{"compound": "oxygen vacancy with an added nitrogen atom near the interface of orthorhombic Hf0.5Zr0.5O2(100) deposited on amorphous SiO2", "system": "0.7 Å into the orthorhombic Hf0.5Zr0.5O2 from interface 1", "method": "TASK", "remark": "one site in one model; the defect moves or rebonds away from this site; includes a wider rearrangement of the stack; its depth differs with its charge; the same calculation in HSE06 missed its lab check", "ε(+5/+4) above the valence band of orthorhombic-phase Hf0.5Zr0.5O2 [eV]": 1.61}
{"compound": "oxygen vacancy with an added nitrogen atom near the interface of orthorhombic Hf0.5Zr0.5O2(100) deposited on amorphous Al2O3", "system": "0.0 Å into the amorphous Al2O3 from interface 1", "method": "r2SCAN meta-GGA", "remark": "one site in one model; the glass itself may hold the carrier; includes a wider rearrangement of the stack; the same calculation in HSE06 missed its lab check", "ε(+4/+2) above the valence band of orthorhombic-phase Hf0.5Zr0.5O2 [eV]": 0.72}